Computed values

1. Sr3Cu2In9 (space group Immm, #71): DFT-r2SCAN imaginary part of the interband dielectric function at 0.5 eV 64, imaginary part of the interband dielectric function at 0.75 eV 59, imaginary part of the interband dielectric function at 1 eV 40, imaginary part of the interband dielectric function at 1.25 eV 30, imaginary part of the interband dielectric function at 1.5 eV 27, imaginary part of the interband dielectric function at 2 eV 24
2. Ca2Mg3Ag4 (space group Cmce): DFT-r2SCAN imaginary part of the interband dielectric function at 0.5 eV 129, imaginary part of the interband dielectric function at 0.75 eV 66, imaginary part of the interband dielectric function at 1 eV 32, imaginary part of the interband dielectric function at 1.25 eV 19, imaginary part of the interband dielectric function at 1.5 eV 12, imaginary part of the interband dielectric function at 2 eV 6.4